DFT results

Q: What does r2SCAN with HSE06 band edges give for an Ag-on-In antisite in Ag2ScInO4 in P-3m1, no. 164 (remark: further charges may be stable)?
A: The number of singly occupied orbitals in the +1 charge state is 1, the number of singly occupied orbitals in the 0 charge state is 2 and the number of singly occupied orbitals in the -1 charge state is 1.

Task: estimate the r2SCAN with HSE06 band edges result for O-site N in zinc diselenite (ZnSe2O5) in Pbcn, no. 60 (4c position, (x, y, z) = (0, 0.43, 0.25)).
Answer: number of singly occupied orbitals in the +3 charge state 0.00, number of singly occupied orbitals in the +1 charge state 0.00, number of singly occupied orbitals in the 0 charge state 1 and number of singly occupied orbitals in the -1 charge state 0.00